First-principles data

otherwise H-passivated Si(001)-2×1 surface, reaction GaCl3(g) → GaCl2* + Cl* (dissociative adsorption) at neighbouring atoms of two dimers in one row (bare Si and bare Si), 2.36 nm² slab cell | rev-vdW-DF2//r²SCAN+rVV10 (remark: not checked against measurements) | reaction energy from separated reactants to product -2.99 eV
bare TiN(100), Cl atom (bonded to Si, and to Ti of the surface; Cl-Si 2.47 Å, Cl-surface Ti 2.43 Å; one of 3 alike) of intact adsorbed Si2Cl6, coverage 0.86 per nm² | r²SCAN ΔSCF on r²SCAN+rVV10 geometries (remark: its lab check passed, but had no case like this; partly dissociated, with a bond stretched by over 18%) | Cl 2p3/2 core-level binding energy (CLBE, Fermi-level reference, aligned to one measured peak) 198.48 eV
Al$_{2}$O$_{3}$ in the amorphous state, one Ne atom | r²SCAN+rVV10 (remark: not checked against measurements; a learned potential made the glass) | insertion energy at the most favorable site (from the gas phase, negative when bound, median across 5 cells) 0.14 eV | solution energy E$_{sol}$ including ZPE at the lowest-energy site (vs. the free gas, negative = bound, median of 5 cells) 0.17 eV
GeSi$_{3}$ [P-4m2], Ar in an interstitial position (Ar$_{\mathrm{i}}$), ordered structure, atoms exchanged with the bulk elements | rev-vdW-DF2 with HSE06 band edges (remark: a lower state may be missing; not checked against measurements) | energy of defect formation with the Fermi level at the gap centre 5.51 eV | most stable charge state with the Fermi level at midgap 0.00 e
hydrogenated a-SiC containing 42 atom % H (Si$_{40}$C$_{44}$H$_{60}$ supercell), one HCl molecule, static geometry at the minimum-energy site of one simulation cell, centre 2.44 Å from the closest atom of the guest-free glass, closest contact H···H = 1.39 Å | r²SCAN+rVV10 (remark: the glass is a bond-switching model; for the intact gas, which may also react with the glass) | largest harmonic wavenumber of the guest species with the host immobilized 2450 cm⁻¹ | 2nd highest harmonic eigenfrequency of the guest with the glass immobilised 460 cm⁻¹ | guest harm. vib. freq. (3rd highest, glass fixed) 410 cm⁻¹ | 4th highest guest harmonic frequency in the frozen-host approximation 160 cm⁻¹ | 5th highest guest harmonic frequency in the frozen-host approximation 80 cm⁻¹ | 6th highest guest harmonic frequency in the frozen-host approximation 50 cm⁻¹
gas-phase dissociative electron attachment e⁻ + SiMe2(NEtMe) → SiMe2 + NEtMe⁻ | CCSD(T)//ωB97X-D3(BJ) (remark: not checked against measurements) | reaction threshold energy from thermochemistry at 0 K 2.27 eV
Ru(chd) adsorbed on Al-terminated RuAl(100), chd: 1,3-cyclohexadiene | rev-vdW-DF2 (remark: this method missed its lab check) | formation energy E$_{f}$ with respect to solid ruthenium and gaseous CH$_{4}$ and H$_{2}$ 5.42 eV
amorphous InGaZnO$_{4}$ generated with a cooling rate of 3 K/ps, O atom (bonded to 2 Ga and 1 Zn; 3.34 Å from the defect) at an O vacancy holding one H (charge -1; as H on metal; the missing O was bonded to 1 Ga and 3 Zn; nearest metals Zn at 2.0 Å, Ga at 2.0 Å, In at 2.1 Å, Zn at 2.8 Å and Ga at 2.9 Å) | r2SCAN meta-GGA (remark: such values missed their lab check; a learned potential made the glass; metals trap two of the electrons, and in HSE06 such forms are almost never as stable as charge +1) | NQCC C_Q for ¹⁷O 5.06 MHz | EFG asymmetry parameter η 0.47